First-principles data

formula; symmetry; system; theory; remark; result
ZnO (zinc(II) oxide); No. 216; (1 1 0) surface plane, 9.7-Å-thick slab; TPSS; doubtful: it includes the strain energy of another functional's geometry; surface energy γ 0.9 J m⁻²
C11b tungsten silicide(1 1 0) surface; -; 11.3-Å-thick slab; DFT (LDA); doubtful: it includes the strain energy of another functional's geometry; surface energy γ 2.7 J m⁻²
In3Al2GaSe4Te2; -; sheet; PBE0@PBE; -; E_vac − E_VBM 6.4 eV
Cd2Zn8TeS5Se4; No. 6; -; DFT (r2SCAN); doubtful: it includes the strain energy of another functional's geometry; heat of formation -0.8 eV per atom